DFT results

gaseous InMe2(AsH3)⁻, singlet, anion of: (arsine)dimethylindium by ωB97X-D3(BJ) → shortest In-C distance (center to ligand) 2.287 Å, longest In-C distance (center to ligand) 2.297 Å, In-As distance 3.627 Å, smallest As-In-C angle 65 degrees, largest As-In-C angle 88 degrees, C-In-C angle 94 degrees
gaseous InMe2(iBu)⁻, doublet, anion of: isobutyldimethylindium by ωB97X-D3(BJ) → shortest In-C distance (center to ligand) 2.229 Å, longest In-C distance (center to ligand) 2.237 Å, smallest C-In-C angle 107 degrees, largest C-In-C angle 110 degrees
gaseous InMe2(OiPr)⁻, doublet, anion of: isopropoxodimethylindium by ωB97X-D3(BJ) → shortest In-C distance (center to ligand) 2.211 Å, longest In-C distance (center to ligand) 2.224 Å, In-O distance 2.106 Å, C-In-C angle 114 degrees, smallest C-In-O angle 102 degrees, largest C-In-O angle 104 degrees